[r2SCAN] Hf₂Pt₉Bi (space group P4/mmm): mean Hf Bader volume = 11.3 Å³, mean Pt Bader volume = 17.8 Å³, mean Bi Bader volume = 17.3 Å³
[r2SCAN] BaPdPuO6 (space group P-31c): mean Ba Bader volume = 26.3 Å³, mean Pd Bader volume = 11.2 Å³, mean Pu Bader volume = 14.0 Å³, mean O Bader volume = 15.5 Å³
[r²SCAN+U+rVV10] CsYCrCl₆ (space group C2): mean Cs Bader volume = 39.0 Å³, mean Y Bader volume = 14.0 Å³, mean Cr Bader volume = 11.8 Å³, mean Cl Bader volume = 33.5 Å³
[r2SCAN] Li₄RuH₆ (space group R3̄c): mean Li Bader volume = 3.6 Å³, mean Ru Bader volume = 18.6 Å³, mean H Bader volume = 10.1 Å³
[r²SCAN+rVV10] C₁₆H₁₂N₂O₈Zn (space group Fdd2): mean N Bader volume = 10.7 Å³, mean H Bader volume = 5.8 Å³, mean Zn Bader volume = 10.8 Å³, mean C Bader volume = 8.2 Å³, mean O Bader volume = 16.9 Å³
[r2SCAN] La₃NbO₇ (space group C222₁): mean La Bader volume = 18.5 Å³, mean Nb Bader volume = 9.2 Å³, mean O Bader volume = 14.8 Å³
[r2SCAN] Chevrel-phase MnMo6Se8 (space group R-3): mean Mn Bader volume = 15.3 Å³, mean Mo Bader volume = 14.0 Å³, mean Se Bader volume = 26.1 Å³
[r2SCAN] Sr₂Rh₄PtSn₃ (space group P4̄m2): mean Sr Bader volume = 18.4 Å³, mean Rh Bader volume = 22.4 Å³, mean Pt Bader volume = 23.6 Å³, mean Sn Bader volume = 21.5 Å³